First-principles data

With r²SCAN+rVV10//rev-vdW-DF2, we obtain for SiH<sub>2</sub>Cl<sub>2</sub>* ⟶ SiHCl<sub>2</sub>* + H* on a 5.1 nm⁻² F-precovered, Si-terminated IrSi(011) surface (b < a < c) (1.57 nm² surface supercell) (remark: the same calculation in rev-vdW-DF2 missed its lab check on clean surfaces' barriers; the clean surface's value is doubtful) a ΔE<sub>TS</sub> relative to the clean surface (gas-phase reference for both) of -0.13 eV. With r²SCAN+rVV10//rev-vdW-DF2, we obtain for H loss from adsorbed AlH(CH<sub>3</sub>)<sub>2</sub> to give Al(CH<sub>3</sub>)<sub>2</sub>* and H* on the Al/Ir termination of IrAl(110) after preadsorption of 7.8 Cl atoms nm⁻² (1.02 nm² surface supercell) (remark: the same calculation in rev-vdW-DF2 missed its lab check on clean surfaces' barriers; the saddle has no imaginary mode on a rigid slab; the layer rearranges into a higher form than its reference, and a lower one may exist; the clean surface was searched harder than the layer; the saddle is mainly another motion than the bond's breaking; it binds differently on the clean surface; the clean surface's value is doubtful; the top lies below the separated reactants or products) a ΔE<sub>TS</sub> relative to the clean surface (gas-phase reference for both) of 0.78 eV. With RPBE//rev-vdW-DF2, we obtain for the elementary step Ru(CO)<sub>5</sub>* + O* ⟶ Ru(CO)<sub>4</sub>* + CO<sub>2</sub>* on O-precovered Ru(0001) at 5.0 O per nm² (1.59 nm² surface supercell) (remark: the barrier may be far too high, as the path may not begin at the reactant's lowest pose; the clean surface was searched harder than the layer; the clean surface's cell may differ in width; the clean surface's value is doubtful) a ΔE<sub>TS</sub> relative to the clean surface (gas-phase reference for both) of 2.30 eV. With r²SCAN+rVV10//rev-vdW-DF2, we obtain for the reaction Si2Cl6* → SiCl2SiCl3* + Cl* on Ni-terminated δ-Ni2Si(100) (axes b < a < c) precovered with 3.8 Cl per nm² (1.05 nm² cell) (remark: the same calculation in rev-vdW-DF2 missed its lab check on clean surfaces' barriers; the layer rearranges into a higher form than its reference, and a lower one may exist; DFT didn't follow the whole path; the clean surface's value is doubtful) a ΔE<sub>TS</sub> relative to the clean surface (gas-phase reference for both) of 0.08 eV. With RPBE//rev-vdW-DF2, we obtain for the reaction NbF5* → NbF4* + F* on Si-terminated NbSi2(10-12) precovered with 7.8 Cl per nm² (1.53 nm² cell) (remark: the layer has a lower arrangement that the search missed; the surface itself rearranges; counts from the reactant's rearranged layer; it binds differently on the clean surface) a ΔE<sub>TS</sub> relative to the clean surface (gas-phase reference for both) of 0.63 eV. Calculations on the reaction Ni(CH2CHCH2)(Cp)* → Ni(cyclo[CCHCHCHCH])(CH2CHCH2)* + H* on Ni/Si-terminated NiSi(111) precovered with 4.3 I per nm² (1.16 nm² surface supercell) with RPBE//rev-vdW-DF2 (remark: the barrier may be too high, as the path starts above the reactants' lowest state; the layer rearranges into a higher form than its reference, and a lower one may exist; it binds differently on the clean surface) yield a ΔE<sub>TS</sub> relative to the clean surface (gas-phase reference for both) of 1.16 eV. Calculations on SiH<sub>2</sub>I<sub>2</sub>* → SiHI<sub>2</sub>* + H* on O-precovered, Si-terminated tetragonal WSi<sub>2</sub>(112) (12.9 O/nm²) (1.24 nm² surface supercell) with optB88-vdW//rev-vdW-DF2 (remark: the same calculation in rev-vdW-DF2 missed its lab check on clean surfaces' barriers; the surface itself rearranges; may include a further rebuilding of the surface; it binds differently on the clean surface) yield a ΔE<sub>TS</sub> relative to the clean surface (gas-phase reference for both) of 0.85 eV. With r²SCAN+rVV10//rev-vdW-DF2, we obtain for the reaction Sc(N(CH3)2)3* → Sc(N(CH3)2)2* + N(CH3)2* on Al/Sc-terminated Al3Sc(111) precovered with 3.4 CH3CH(CH2)CH3 per nm² (2.03 nm² surface supercell) (remark: the same calculation in rev-vdW-DF2 missed its lab check on clean surfaces' barriers; the saddle has no imaginary mode on a rigid slab; it binds differently on the clean surface) a ΔE<sub>TS</sub> relative to the clean surface (gas-phase reference for both) of 2.51 eV.